formula, system, theory, remark, result
pristine NiSi(010) in the Pnma setting with b as the smallest lattice parameter, "surface Ni atom (bonded to 4 Si, and to C of the adsorbate; 0.1 Å above the adsorbate-free surface's top heavy atom) beside reacted hexafluorobutadiene (split into C4F5 (on Ni and Si) and F (on Si)), adsorbed at a surface density of 0.89 × 10¹⁴ per cm²", r²SCAN ΔSCF on r²SCAN+rVV10 geometries, "its lab check passed, but had no case like this; the thin slab distorts; the surface is metastable, as it has a lower form; its calibration, in a metal, may not carry over; other products may be lower", "Ni 2p3/2 BE (vs. EF, one-point calibration to experiment) 853.27 eV"
bare NiAl(110), "surface Ni atom (bonded to H, 6 Al and 4 Ni, and to Si of the adsorbate; level with the adsorbate-free surface's top heavy atom; one of 2 alike) beside intact adsorbed SiH4, coverage 1.08 per nm²", PBEsol ΔSCF on r²SCAN+rVV10 geometries, "its lab check passed, but had no case like this; partly dissociated, with a bond stretched by over 18%", "Ni 2p3/2 BE (vs. EF, one-point calibration to experiment) 853.34 eV; Ni 2p3/2 relative binding energy (substrate line set to zero) 0.46 eV"